Calculated properties

crystal & symmetry & case & functional & result & experiment \\
\hline
B1 YS & - & (001) surface, 8.3 Å film & DFT (PBE) & calculated bandgap 0.00 eV & bulk YS (Fm-3m): band gap 0 eV (a metal, no gap) \\
monoclinic Hf3 S4 Se2 & Cm & 2D sheet, 1 layer & PBE+D3(BJ) & directionally averaged hole effective mass (harmonic mean) 0.215 m₀ & - \\